First-principles data

SCAN+rVV10 predicts that a Ru dopant on a Fe site (Ru_{Fe}) in intermetallic FeAl₂ (#123) (on 1 of 8 sublattice sites) has a density of states within about 0.4 eV of the Fermi energy of 0.387 states/eV per atom, an electron spin polarization in an energy window around EF of -7.49 %, a net μ_spin per cell of 8.78 μB and a largest local spin magnetic moment μ_spin of 1.746 μB.
r2SCAN+SOC predicts that intermetallic TiNb₂ (#139) has a density of states within about 0.4 eV of the Fermi energy of 1.526 states/eV per atom.
DFT (LDA) predicts that AgAlO2 (I-42d) (remark: doubtful: it includes the strain energy of another functional's geometry) has a ΔHf of -2.06 eV/atom.
DFT-PBEsol predicts that KNa2Ga3Te6 (C2/m) has a ΔHf of -0.45 eV/atom.
DFT-PBEsol gives a Nb dopant on an In site (Nb_{In}) in titanium indium nitride Ti₂InN (#194) (on 1 of 8 sublattice sites) an energy of substitution of 0.96 eV.
DFT-PBEsol gives Sn substituting for Al in Sr4Al6O12S (I-43m) (1 in 12) an energy of substitution of 5.71 eV.
DFT (LDA) predicts that intermetallic CaRhZn (#62) (remark: doubtful: it includes the strain energy of another functional's geometry) has a ΔHf of -0.42 eV/atom.
optPBE-vdW gives intermetallic IrPt (#141) (remark: doubtful: it includes the strain energy of another functional's geometry) a ΔHf of 0.09 eV/atom.
r2SCANh predicts that the (010) surface plane of PbCdAsP (#9) (film thickness 12.9 Å) has an electron affinity χ of 4.54 eV.
DFT (r2SCAN) gives ScCuOS (P4/nmm) a bulk modulus K of 109 GPa.
hybrid DFT (HSE06) gives intermetallic VPd₅Au₂ (#139) a theoretical VBM–CBM gap of 0.00 eV.
r2SCAN+SOC predicts that Si substituting for As in CaPd2PAs (I4mm) (1 in 9) (remark: doubtful: it includes the strain energy of another functional's geometry) has an energy of substitution of -0.29 eV.
MS-PBEl gives intermetallic Co₂Sn₃ (#194) (remark: doubtful: it includes the strain energy of another functional's geometry) a ΔHf of -0.04 eV/atom.
r2SCAN+SOC gives a neutral native Al interstitial (Alᵢ) in AlIn₃AsSb₃ (#5) (48-atom supercell, referenced to the pure elements) (remark: doubtful: it includes the strain energy of another functional's geometry) a formation energy of 2.26 eV.
hybrid DFT (HSE06) gives the (001) surface plane of ordered Si₀.₅Ge₀.₅ (#58) (H-terminated 7.9 Å slab) a z_max − z_min of the non-H nuclei in the slab of 5.841 Å and a shortest distance between non-H atoms of 2.337 Å.
DFT (r2SCAN) gives the (110) surface plane of L21 InAu₂Pr (film thickness 5.0 Å) a work function of 3.16 eV.
DFT-PBEsol gives the (010) surface plane of intermetallic Y₂Rh₂Zn (#15) (film thickness 5.3 Å) a work function of 3.24 eV.
PET-OMat-S (machine-learned potential) gives intermetallic SrCaNi₃ (#156) (remark: without LO-TO splitting) an ω_max(Γ) of 269 cm^-1.
hybrid DFT (HSE06) gives the (110) surface plane of intermetallic Fe₂Pd₃Au (#123) (film thickness 5.8 Å) a theoretical VBM–CBM gap of 0.00 eV.
PBEsol+DMFT gives CuZnOS (P3m1) a theoretical VBM–CBM gap of 0.00 eV.
DFT-PBEsol predicts that NbZrCN (#99) has a ΔHf of -1.17 eV/atom.
r2SCAN+D3(BJ) predicts that a neutral vacancy on the As sublattice (V_{As}) (site 3 of 3) in Ga₃As₂Sb (#115) (24-atom supercell, referenced to the pure elements) (remark: doubtful: it includes the strain energy of another functional's geometry) has a formation energy of 3.43 eV.
r2SCAN+D3(BJ)-ATM+SOC predicts that a Mo dopant on a Si site (Mo_{Si}) in FeSi-type RuSi (on 1 of 16 sublattice sites) (remark: doubtful: it includes the strain energy of another functional's geometry) has an energy of substitution of 2.33 eV.
hybrid DFT (HSE06) predicts that a Cr dopant on a Mo site (Cr_{Mo}) in intermetallic TiTa₂Mo₆ (#162) (on 1 of 18 sublattice sites) has an energy of substitution of 1.58 eV.
hybrid DFT (HSE06) gives a Pt dopant on an Ir site (Pt_{Ir}) in intermetallic Sc₄Ir₂In (#166) (on 1 of 8 sublattice sites) a density of states within about 0.4 eV of the Fermi energy of 0.414 states/eV per atom.
hybrid DFT (HSE06) gives the (100) surface plane of indium gallium aluminum phosphide InGa₂Al₂P₅ (#119) (film thickness 7.8 Å) an IP of 5.79 eV.
r2SCAN+D4 gives an Au dopant on a Zn site (Au_{Zn}) (site 3 of 5) in intermetallic Ba₂AgZn₇ (#115) (on 1 of 28 sublattice sites) (remark: doubtful: it includes the strain energy of another functional's geometry) an energy of substitution of -0.77 eV.
DFT-PBEsol gives Ca substituting for Sr (next to 4 Sn and 12 Zn) in Sr2Zn5Sn3 (Cmm2) (1 in 6) a density of states within about 0.4 eV of the Fermi energy of 0.271 states/eV per atom.
DFT-PBEsol predicts that the yttrium niobium nitride YNbN₂ (#62) has a density of states within about 0.4 eV of the Fermi energy of 0.289 states/eV per atom.
DFT (LDA) gives a film with its surfaces parallel to the (110) planes of intermetallic ScPt₂In (ca. 7 Å thick, outermost indium exchanged for cadmium) (remark: doubtful) a work function of 4.40 eV.
DFT-PBEsol gives the yttrium selenide Y₂Se₃ (#15) a bulk modulus K of 48 GPa.
DFT-PBEsol predicts that In2Ga2AlP4Sb (Pm) has a mixing energy relative to In₄AlP₄Sb and Ga₄AlP₄Sb in the R3m structure of 11.00 meV/atom.